Simulation summary

formula, system, theory, remark, result
a free-standing (011) film of 8 cation layers cut from monoclinic (P21/c) Hf0.5Zr0.5O2, "Hf and Zr in alternate planes, with 4 H2O taken up on each face per 38 Å² cell", r2SCAN+rVV10, not checked against measurements; some molecules are loosely bound and turn easily; sensitive to the arrangement of H, mean bond length of oxygen with 3 cation neighbours on the face of lower vacuum level E_vac 2.09 Å; average QTAIM atomic charge of O coordinated to 3 cations at the surface with the lower vacuum level -1.31 e; avg. bond length of OH bound to 1 cation (lower-E_vac face) 2.10 Å; average partial charge (Bader) on OH attached to 1 cation on the face where the vacuum level is lower -0.69 e; avg. bond length of OH bound to 2 cations (lower-E_vac face) 2.12 Å; average Bader charge of OH bridging 2 cations on the termination with the lower vacuum level -0.68 e
unsupported (101) nanosheet comprising 8 cationic layers of orthorhombic Pca21-ZrO₂, "polar c axis, coverage of 5 H₂O per 37 Å² on each face", r2SCAN+rVV10, not checked against measurements; it may have no barrier to the lower form; only metastable, mean bond distance from O to its 3 nearest-neighbor cations at the surface the polarization points toward 2.10 Å; mean Bader charge qB of μ_3-O at the surface on the positive side of the polarization -1.32 e; mean bond distance of OH with 1 neighboring cation at the surface with positive polarization charge 2.13 Å; average Bader charge of OH coordinated to 1 cation on the positively polarized surface -0.70 e; average M–(μ_2-OH) bond length at the P+ surface 2.17 Å; mean Bader charge on OH bonded to 2 cations at the positive polar face -0.69 e
unsupported (111) nanosheet comprising 5 cationic layers of orthorhombic Pca21-HfO₂, "polar c axis, 1 O replaced with F (2 F per O) on each face of a 45 Å² surface cell", r2SCAN+rVV10, not checked against measurements, mean d(M–O_3c) at the P⁻ surface 2.12 Å; average Bader charge of 3-fold cation-coordinated oxygen at the negatively polarized surface -1.32 e; mean d(M–O_4c) at the P⁻ surface 2.20 Å; average Bader charge of 4-fold cation-coordinated oxygen at the negatively polarized surface -1.35 e